First-principles data

## amorphous HfO2 between TaN(001) electrodes, model's 12 N atoms bonded to five Ta and one Hf in the electrode in a stack
PBEsol on r2SCAN geometries results
remark: atoms' shifts narrowly missed their lab check; one small model of the interface
mean initial-state N 1s BE shift vs. the mean BE inside the electrode: -0.16 eV
minimum initial-state N 1s binding energy minus the mean value inside the electrode: -0.63 eV
upper end of the range of initial-state N 1s XPS shifts relative to the mean line within the electrode: 0.18 eV

## Al2O3 with an amorphous structure, reaction Al-O + H2 → Al-H + H-O of one molecule with one Al-O bond, one bond chosen as representative, 1.79 Å long, coordination 5 O at the attacked Al and 3 Al at the leaving O, angles to the bond at that O 121° and 129°
rev-vdW-DF2 on r2SCAN+rVV10 geometries results
remark: the same calculation in r2SCAN+rVV10 missed its lab check on reaction energies; a learned potential made the glass; other bonds change too; the search is unsure in glasses with a metal; the attacked bond doesn't fully break
energy of the product minus that of the free molecule plus the empty glass: 2.02 eV

## amorphous HfO2 with 6.7 OH per 100 Å² of surface, reaction butanal → butanal* (bound by its C and its O), slab cell with a surface area of 1.19 nm²
r2SCAN+rVV10 results
remark: one patch of a glass that a learned potential made
C–O separation at the saddle point for the bond that forms: 1.84 Å
O–Hf separation at the saddle point for the bond that forms: 2.17 Å
lower bound on the imaginary frequency of the transition state: 189 cm⁻¹

## solid Mn(C5H4tBu)2, P21/c molecular crystal with 2 formula units in the primitive unit cell
r2SCAN-D4//rev-vdW-DF2 results
remark: the same calculation in rev-vdW-DF2 missed its lab check on differences between like compounds
electronic sublimation energy (no vibrational corrections): 97.1 kJ mol⁻¹
ΔH_sub(298 K) estimated as ΔE_static − 2RT: 92.2 kJ mol⁻¹
D4 dispersion contribution to the static sublimation energy: 69.4 kJ mol⁻¹